one Co atom on free-standing monolayer 1H-MoTe2 with one Te vacancy in the upper face was studied in r2SCAN+rVV10 (remark: this method missed its lab check), where its adsorption energy at the most stable site, relative to the isolated atom (positive = bound) equals 4.24 eV, its energy at the top of the pass-through barrier, relative to the atom far from the sheet equals -1.75 eV, its energy change on moving one Co atom from the bulk to its most stable site equals 0.66 eV, its saddle-point energy for Co permeation through the sheet, relative to bulk Co equals 3.15 eV, its energy relative to an adatom on the pristine sheet at its deepest site equals -2.22 eV and its energy relative to an adatom on the pristine sheet at the transition state for passing through equals 0.27 eV.